{"formula": "B1 InN", "xc": "DFT-r2SCAN", "bulk modulus K [GPa]": 186, "experiment": "bulk modulus 170 GPa (rocksalt)"}
{"formula": "GeSi2N4", "sg": "R3m", "case": "-3% uniaxial strain along [0001]", "xc": "PET-OMat-S (machine-learned potential)", "strain-induced change in total energy [meV per atom]": 16.43, "uniaxial stress σ (positive in tension) [GPa]": -19.64}
{"formula": "trigonal Co1 Cu1", "sg": "P3m1", "case": "under biaxial strain of -0.5% in the (0001) plane", "xc": "DFT-PBE", "out-of-plane strain ε⊥ for the (0001) orientation [%]": 0.302}
{"formula": "monoclinic Cr1 Na1 O2", "sg": "C2/m", "case": "under an applied pressure of 4 GPa", "xc": "DFT-PBEsol", "maximum local spin moment [μ_B]": 2.659}
{"formula": "tetragonal Ag1 Cl6 Cs1 K1 Tl1", "sg": "P4/nmm", "xc": "PET-MAD-S 1.6 (machine-learned potential)", "remark": "without LO-TO splitting", "ω_max(Γ) [cm^-1]": 252}
{"formula": "rhombohedral Bi2 Li1 Na1 O6", "sg": "R3", "xc": "DFT-PBE", "G_VRH [GPa]": 56.09, "E_Hill [GPa]": 138.2, "elastic stiffness constant C11 [GPa]": 154.1, "elastic stiffness constant C12 [GPa]": 45.77, "elastic stiffness constant C13 [GPa]": 55.75}
{"formula": "rhombohedral C1 Hf5 N4", "sg": "R-3m", "case": "under biaxial strain of -2.4% in the (0001) plane", "xc": "DFT-PBEsol", "density of states within about 0.2 eV of the Fermi energy [states/eV per atom]": 0.275, "strain-induced change in total energy [meV per atom]": 22.11, "direction-averaged in-plane stress σip (positive for tension) [GPa]": -12.75}
{"formula": "gamma-Si3N4", "sg": "Fd-3m", "case": "-0.8% biaxial strain in the (110) plane", "xc": "DFT-PBEsol", "strain-induced change in total energy [meV per atom]": 2.666, "direction-averaged in-plane stress σip (positive for tension) [GPa]": -6.367}